Computed values

Formula & Case & Theory & Remark & Shortest W–W bond [Å] & Maximum W–W bond length [Å] & W–N bond length to the adsorbate [Å] \\
\hline
clean W(110) & surface W atom (bonded to 10 W, and to N of the adsorbate; 0.1 Å above the adsorbate-free surface's top heavy atom; one of 2 alike) beside intact adsorbed SiMe2(NMe2)2, coverage 0.88 per nm² & r2SCAN+rVV10 & at best metastable, as a reacted form is lower & 2.75 & 3.20 & 2.38 \\